Computed values

P substituting for N (3-fold site) in W2N3 (P63/mmc) (1 in 24) was studied in vdW-DF-C09 (remark: doubtful: it includes the strain energy of another functional's geometry), where its substitution energy E_sub equals 0.17 eV.
A 2D sheet of Zr₂Sn₂S₇Se (#6) (1 layer thick) was studied in r2SCAN+D3(BJ), where its energy of cleavage equals 0.30 J m⁻².